First-principles data

Task: estimate the r²SCAN result for Mo3V5 (space group P4/mmm) (uniaxial [001] strain of +2.4%, laterally clamped).
Answer: mean distance to the nearest neighbour 2.649 Å, shortest distance from Mo to its first shell of neighbours 2.643 Å and longest distance from Mo to its first shell of neighbours 2.669 Å

Task: estimate the r²SCAN result for Ga2MgPd5 (space group I4/mmm) (in the MgPd5Cd2 lattice).
Answer: mean distance to the nearest neighbour 2.683 Å and mean distance from the Ga site to its 12 nearest neighbours 2.763 Å

Task: estimate the r2SCAN+D3(BJ) result for HfPt2Se6 (space group C2/m) (in the TiPt2Se6 lattice).
Answer: mean distance to the nearest neighbour 2.529 Å and mean distance from the Hf site to its 6 nearest neighbours 2.635 Å

Task: estimate the GGA-PBEsol result for BaLaO8P2 (space group P-3m1) (in the BaScP2O8 lattice).
Answer: mean distance to the nearest neighbour 1.683 Å and mean distance from the La site to its 6 nearest neighbours 2.293 Å

Q: What does r2SCAN+D3(BJ) give for F5O2Pd (space group P1) (uniaxial [001] strain of +2.4%, laterally clamped)?
A: The mean distance to the nearest neighbour is 1.731 Å, the shortest distance from F to its first shell of neighbours is 1.901 Å and the longest distance from F to its first shell of neighbours is 2.126 Å.

Q: What does HSE06 give for La3NbO7 (space group Cmcm) ([001], [100] shear strain component = +3.6%)?
A: The mean distance to the nearest neighbour is 2.148 Å, the shortest distance from O to its first shell of neighbours is 1.978 Å and the longest distance from O to its first shell of neighbours is 2.455 Å.

Task: estimate the r2SCAN+rVV10 result for BaSnO2Br2 (space group P4mm) (on the lattice of PbSnO2Br2).
Answer: mean distance to the nearest neighbour 2.535 Å and mean distance from the Ba site to its 4 nearest neighbours 2.647 Å

Task: estimate the r²SCAN result for Fe4O13Sb5 (space group P-1) (in the Fe4As5O13 lattice).
Answer: mean distance to the nearest neighbour 1.952 Å and mean distance from the Sb site to its 3 nearest neighbours 1.971 Å

Q: What does HSE06+D3 give for Al2Cu3GaSe6 (space group C2) (in the Cu3Al2InSe6 lattice)?
A: The mean distance to the nearest neighbour is 2.469 Å and the mean distance from the Ga site to its 8 nearest neighbours is 2.661 Å.

Q: What does HSE06 give for NbO12Rb4Ta3 (space group Im-3m) (in the K4Ta3NbO12 lattice)?
A: The mean distance to the nearest neighbour is 2.157 Å and the mean distance from the Rb site to its 12 nearest neighbours is 2.818 Å.

Task: estimate the r2SCAN+D3(BJ) result for C10H6Cl2N2O4 (space group P-1) ((001) plane strained biaxially by +2%, remaining dimensions unchanged).
Answer: mean distance to the nearest neighbour 1.213 Å, shortest distance from Cl to its first shell of neighbours 1.723 Å and longest distance from Cl to its first shell of neighbours 1.723 Å

Q: What does HSE06 give for Li14Mn2O9 (space group P-3) (+3% biaxial strain in the (0001) plane, other dimensions held)?
A: The mean distance to the nearest neighbour is 1.927 Å, the shortest distance from O to its first shell of neighbours is 1.894 Å and the longest distance from O to its first shell of neighbours is 2.216 Å.

Task: estimate the r²SCAN result for Hf3N2Ta2Zr3 (space group Fmmm) (in the Zr3Ti3Ta2N2 lattice).
Answer: mean distance to the nearest neighbour 2.308 Å and mean distance from the Hf site to its 2 nearest neighbours 2.084 Å

Q: What does GGA-PBEsol give for MgSe2Sn (space group P-6m2) (in the MgZnSe2 lattice)?
A: The mean distance to the nearest neighbour is 2.514 Å and the mean distance from the Sn site to its 5 nearest neighbours is 2.638 Å.

Task: estimate the r²SCAN result for CuHg6 (space group R-3m) (remark: doubtful: two programs disagree under PBEsol).
Answer: mean distance to the nearest neighbour 2.865 Å

Task: estimate the r²SCAN result for Ba2Fe3O8Y (space group P4/mmm) ((100) plane strained biaxially by -2.25%, remaining dimensions unchanged).
Answer: mean distance to the nearest neighbour 2.066 Å, shortest distance from O to its first shell of neighbours 1.836 Å and longest distance from O to its first shell of neighbours 2.142 Å